Simulation summary

At the ωB97M-V/C-PCM//B3LYP-D4 with no outer waters level, the ligand exchange [Ca(H2O)9]²⁺ + C2O4²⁻ ⇄ [Ca(C2O4)(H2O)6]⁰ + 3 H2O in aqueous medium (ligand, in any protonation state: oxalate) (remark: the same calculation in ωB97M-V/SMD missed its lab check) shows a log K for binding at 25 °C of 14.3.
According to r²SCAN-D4/SMD//B3LYP-D4 with no outer waters, the aqueous equilibrium [In(H2O)6]³⁺ + C2H2N3⁻ ⇌ [In(C2H3N3)(OH)(H2O)4]²⁺ + H2O (ligand, in any protonation state: 1,2,3-triazole) (remark: the same calculation in ωB97M-V/SMD missed its lab check; the method's mean absolute error on like measurements is 8.8 log units) has a log K for binding at 25 °C of 16.4.
According to ωB97M-V/SMD//B3LYP-D4 with 12 explicit outer waters plus a DLPNO-CCSD(T) correction found without them, the aqueous ligand substitution [In(H2O)6]³⁺ + C2H7NO → [In(C2H7NO)(H2O)4]³⁺ + 2 H2O (ligand, in any protonation state: ethanolamine) (remark: the same calculation in ωB97M-V/SMD missed its lab check; the method's mean absolute error on like measurements is 2.3 log units; a structure keeps a stray imaginary mode) has a log K for binding at 25 °C of 6.2.
According to r²SCAN-D4/SMD//B3LYP-D4 with 12 explicit outer waters, the aqueous equilibrium [Sc(H2O)7]³⁺ + C2O4²⁻ ⇌ [Sc(C2O4)(H2O)5]⁺ + 2 H2O (ligand, in any protonation state: oxalate) (remark: the same calculation in ωB97M-V/SMD missed its lab check; the method's mean absolute error on like measurements is 1.9 log units) has a log K for binding at 25 °C of 13.2.
At the DLPNO-CCSD(T)/CBS//B3LYP-D4 plus ωB97M-V/SMD solvation with no outer waters level, the aqueous equilibrium [TeF4(H2O)] + F⁻ ⇌ [TeF5]⁻ + H2O (remark: the same calculation in ωB97M-V/SMD missed its lab check; the method's mean absolute error on like measurements is 9.5 log units) shows a log K for binding at 25 °C of 21.5.
At the ωB97M-V/SMD//B3LYP-D4 with no outer waters level, the aqueous equilibrium [Ce(H2O)9]⁴⁺ + Cl⁻ ⇌ [CeCl(H2O)7]³⁺ + 2 H2O (remark: this method missed its lab check; the method's mean absolute error on like measurements is 8.1 log units) shows a log K for binding at 25 °C of 9.8 and a standard Gibbs free energy of reaction at 25 °C of -55.7 kJ mol⁻¹.
According to PBE0-D3(BJ)/SMD//B3LYP-D4 with 12 explicit outer waters, the aqueous-phase ligand substitution step [Pt(H2O)4]²⁺ + NH2OH ⇄ [Pt(NH2OH)(H2O)3]²⁺ + H2O (ligand, in any protonation state: hydroxylamine) (remark: the same calculation in ωB97M-V/SMD missed its lab check; the method's mean absolute error on like measurements is 2.2 log units) has a log K for binding at 25 °C of 13.4.
At the ωB97M-V/SMD//B3LYP-D4 with 12 explicit outer waters level, the aqueous equilibrium [CuF3(H2O)3]⁻ + F⁻ ⇌ [CuF4(H2O)]²⁻ + 2 H2O (remark: this method missed its lab check; the method's mean absolute error on like measurements is 1.8 log units) shows a log K for binding at 25 °C of -0.7 and a standard Gibbs free energy of reaction at 25 °C of 3.9 kJ mol⁻¹.
At the PBE0-D3(BJ)/SMD//B3LYP-D4 with 12 explicit outer waters level, the complexation equilibrium [Cu(H2O)6]²⁺ + C4H4O4²⁻ ⇌ [Cu(C4H4O4)(H2O)5] + H2O in water (ligand, in any protonation state: succinate) (remark: the same calculation in ωB97M-V/SMD missed its lab check; the method's mean absolute error on like measurements is 2.2 log units) shows a log K for binding at 25 °C of 7.9.
According to ωB97M-V/C-PCM//B3LYP-D4 with no outer waters, the ligand exchange [Fe(H2O)6]²⁺ + C6H4O2²⁻ ⇄ [Fe(C6H4O2)(H2O)4]⁰ + 2 H2O in aqueous medium (ligand, in any protonation state: catecholate) (remark: the same calculation in ωB97M-V/SMD missed its lab check) has a log K for binding at 25 °C of 32.6.
At the r²SCAN-D4/SMD//B3LYP-D4 with 12 explicit outer waters level, the ligand exchange [Ni(H2O)6]²⁺ + C3H5NO2S²⁻ ⇄ [Ni(C3H5NO2S)(H2O)3]⁰ + 3 H2O in aqueous medium (ligand, in any protonation state: L-cysteinate) (remark: the same calculation in ωB97M-V/SMD missed its lab check; the method's mean absolute error on like measurements is 1.9 log units) shows a log K for binding at 25 °C of 16.7.
At the ωB97M-V/C-PCM//B3LYP-D4 with no outer waters level, the aqueous equilibrium [Co(H2O)6]²⁺ + C4H13N3 ⇌ [Co(C4H13N3)(H2O)3]²⁺ + 3 H2O (ligand, in any protonation state: diethylenetriamine) (remark: the same calculation in ωB97M-V/SMD missed its lab check) shows a log K for binding at 25 °C of 21.0.